Calculated properties

CoAgAl2 (space group P-3m1) by DFT-PBEsol -> density of states within about 0.2 eV of the Fermi level 0.498 states/eV per atom, spin polarisation near the Fermi level -5.05 %, shear modulus (Hill average) 62.31 GPa, Young's modulus (Hill average) 161.5 GPa, elastic constant C11 207.9 GPa, elastic constant C12 90.83 GPa